Calculated properties

low-density amorphous InGaZnO₄ (5.24 g/cm³), O atom (bonded to 2 Ga and 2 Zn; to 1 Ga and 3 Zn without the defect; 2.21 Å from the defect) at an O vacancy (charge +2; the missing O was bonded to 1 In, 1 Ga and 1 Zn; nearest metals In at 1.8 Å, Zn at 2.1 Å, Ga at 2.5 Å, Zn at 2.8 Å and Zn at 3.1 Å) by LAK on r2SCAN geometries (remark: such values missed their lab check; a learned potential made the glass; includes a lasting rearrangement of the glass) => quadrupole coupling C_Q of ¹⁷O 3.19 MHz